Within r2SCAN meta-GGA, m = 8 monophosphate tungsten bronze W4O14P(011) surface (outermost layer 2 O, subsurface 2 O and W2O2) is found to have a work function of 7.1 eV. AlFeRu2(111) surface (space group Fm-3m) (outermost layer Ru, subsurface Fe) was studied in r2SCAN meta-GGA, where its work function equals 4.1 eV. Within r2SCAN meta-GGA, the (001) surface of Sr5In3 (space group I4/mcm) (ending in half a plane of In over 2 Sr) is found to have a work function of 3.0 eV. Within r2SCAN meta-GGA, PtFe2Ti(001) surface (space group P4/mmm) (outermost layer TiPt, subsurface 2 Fe) is found to have a work function of 4.4 eV. Sn7La3(010) surface (space group Cmmm) (outermost layer Sn, subsurface La) was studied in r2SCAN meta-GGA, where its work function equals 3.3 eV. PtBaSi(100) surface (space group P213) (outermost layer Pt, subsurface Ba) was studied in r2SCAN meta-GGA, where its work function equals 2.9 eV. The (110) surface of SrCu9Sn4 (space group I4/mcm) (ending in half a plane of Sr over Sn) was studied in r2SCAN meta-GGA, where its work function equals 3.4 eV. Heusler SnPd2Dy(100) surface (outermost layer a half-occupied layer of Pd, subsurface DySn) was studied in r2SCAN meta-GGA, where its work function equals 4.0 eV. Within r2SCAN meta-GGA, Al8Mo3(113) surface (space group C2/m) (outermost layer Mo, subsurface MoAl8) is found to have a work function of 4.4 eV. Within r2SCAN meta-GGA, Cu3Ba2P4(110) surface (space group Ibam) (outermost layer P, subsurface Ba) is found to have a work function of 3.5 eV. CoScSi2(010) surface (space group Cmcm) (outermost layer Sc, subsurface 2 Si) was studied in r2SCAN meta-GGA, where its work function equals 3.2 eV. Within r2SCAN meta-GGA, Zn4P6N12Se(100) surface (space group I-43m) (outermost layer 4 N, subsurface 2 Zn) is found to have a work function of 6.2 eV. Within r2SCAN meta-GGA, Eu2CuS2O14Te2(011) surface (space group P-1) (outermost layer a half-occupied layer of O, subsurface O, a half-occupied layer of S, O, a half-occupied layer of O and Eu) is found to have a work function of 8.4 eV. The (101) surface of Ba2MnZn2As2O2 (space group I4/mmm) (ending in MnO over As) was studied in r2SCAN meta-GGA, where its work function equals 3.1 eV. Within r2SCAN meta-GGA, the (001) surface of YHfRh2 (space group P4/mmm) (ending in half a plane of Y over Rh) is found to have a work function of 2.3 eV. Within r2SCAN meta-GGA, RhRu2YB2(001) surface (space group Cmmm) (outermost layer YB2, subsurface Ru2Rh) is found to have a work function of 2.2 eV. The (10-11) surface of Ag2NiCr3Se8 (space group R-3m) (ending in half a plane of Se over Se) was studied in r2SCAN meta-GGA, where its work function equals 5.7 eV. InY3O(011) surface (space group Ama2) (outermost layer Y, subsurface In) was studied in r²SCAN+rVV10, where its work function equals 3.0 eV. Within r2SCAN meta-GGA, the (110) surface of Ti3Rh2Pt (space group Cmmm) (ending in half a plane of Rh over Ti and Pt) is found to have a work function of 3.9 eV. ordered MnGa0.25Al0.75(010) surface (space group Pmmm) (outermost layer Mn2Al2, subsurface Mn2GaAl) was studied in r2SCAN meta-GGA, where its work function equals 4.5 eV. Within r2SCAN meta-GGA, SnRhU(11-21) surface (space group P-62m) (outermost layer 2 Rh, subsurface 2 U) is found to have a work function of 3.4 eV. Within r2SCAN meta-GGA, ZnMn3C(100) surface (space group Pm-3m) (outermost layer Mn2C, subsurface MnZn) is found to have a work function of 4.2 eV. cubic Laves phase Co2Sc(100) surface (outermost layer 2 Co, subsurface Sc) was studied in r2SCAN meta-GGA, where its work function equals 4.1 eV. CsCl-type GaIr(110) surface (outermost layer GaIr, subsurface GaIr) was studied in r2SCAN meta-GGA, where its work function equals 5.0 eV. AlCu(110) surface (space group P21/m) (outermost layer Al, subsurface Al and 2 Cu) was studied in r2SCAN meta-GGA, where its work function equals 4.3 eV. Within r²SCAN+rVV10, Y5Sb3(0001) surface (space group P63/mcm) (outermost layer a half-occupied layer of Y, subsurface Y3Sb3) is found to have a work function of 2.8 eV. SnRhS(010) surface (space group P21/c) (outermost layer SnS, subsurface Rh) was studied in r2SCAN meta-GGA, where its work function equals 4.7 eV. Within r2SCAN meta-GGA, Mg3Y2La3(011) surface (space group Immm) (outermost layer La, subsurface Y) is found to have a work function of 3.0 eV. Within r2SCAN meta-GGA, Pt7Co(110) surface (space group Fm-3m) (outermost layer 4 Pt, subsurface CoPt3) is found to have a work function of 5.1 eV. Within r2SCAN meta-GGA, Ru3Zr2Sb2(01-15) surface (space group R3m) (outermost layer Sb, subsurface Ru) is found to have a work function of 4.2 eV. CoNiAsO6(0001) surface (space group P-31c) (outermost layer Ni, subsurface 3 O) was studied in r2SCAN meta-GGA, where its work function equals 4.9 eV. AuIr2Mg8(010) surface (space group C2/m) (outermost layer AuIr2Mg8, subsurface AuIr2Mg8) was studied in r2SCAN meta-GGA, where its work function equals 3.9 eV.